Simulation summary

compound & space group & system & theory & remark & highest transition-state energy, with the substitutional dopant as the zero of energy [eV] \\
\hline
Ti & P6$_3$/mmc & Cu$_\text{i}$ migration & RPBE on r2SCAN geometries & the same calculation in r2SCAN missed its lab check & 2.10 \\